Computed values

COS (R3m), +1% biaxial strain in the (10-10) plane
functional: r2SCAN+D3(BJ)
strain energy: 0.239 meV per atom
average in-plane stress (tensile positive): 0.180 GPa

C8H6Se2 (P21/c), at 2 GPa
functional: GLLB-SC
direction-averaged hole mass m_h (harmonic mean): 2.209 m_e

HgCaAs (P6_3/mmc, No. 194)
functional: r2SCAN
remark: doubtful: it includes the strain energy of another functional's geometry
formation energy: -0.60 eV per atom

Au4MgP2 (P4_2/mnm, No. 136)
functional: r2SCAN
mean atomic volume: 18.7 Å3/atom

C7H6N4O (P-1)
functional: rVV10
lowest optical phonon frequency at Γ (imaginary shown as negative): 51.87 cm-1

HfZrN2 (P-6m2), started as P3m1
functional: r2SCAN
mean atomic volume: 11.8 Å3/atom

In4SeS3 (Cm, No. 8)
functional: PET-MAD-S 1.6+D3(BJ) (machine-learned potential)
bulk modulus B_0: 31 GPa

Al6CuNi2Pt3 (Cmmm, No. 65)
functional: PBEsol
electronic density of states near the Fermi level (within about 0.4 eV): 0.349 states/eV per atom

Rh4CuAl5 (P4/mmm), +2.4% biaxial strain in the (001) plane, other dimensions held
functional: SOGGA11
calculated bandgap energy: 0.00 eV

platinum monogermanide (P6_3/mmc, No. 194)
functional: HSE06
calculated bandgap energy: 0.00 eV
observed: PtGe (B31, Pnma): band gap 0 eV (a metal, no gap)

zinc-blende MnN (F-43m)
functional: SevenNet-0 (machine-learned potential)
G_H: 13.71 GPa
Young's modulus E in the Hill approximation: 40.06 GPa
elastic stiffness coefficient c11: 207.6 GPa
elastic stiffness coefficient c12: 151.9 GPa
elastic stiffness coefficient c44: 8.17 GPa
Poisson's ratio from the Hill-averaged bulk and shear moduli: 0.461

Pb4S2SeTe (R3m, No. 160)
functional: HSE06
remark: doubtful: it includes the strain energy of another functional's geometry
formation energy: -0.53 eV per atom